Simulation summary

When an H atom (neighbours Ga at 1.72 Å (which has 5 O), Zn at 1.78 Å (4 O); nearest O at 2.40 and 2.54 Å) at interstitial H (charge -1; as H on metal; nearest metals Ga at 1.7 Å, Zn at 1.8 Å, Ga at 2.5 Å, In at 2.9 Å and In at 3.2 Å) in InGaZnO4 (amorphous, quench rate = 3 K/ps) is calculated with HSE06 on r²SCAN geometries (remark: such values missed their lab check, which had only other elements; a learned potential made the glass; usually not the lowest form at this charge), the ²H C_Q is 0.074 MHz and the electric-field-gradient (EFG) asymmetry η is 0.10.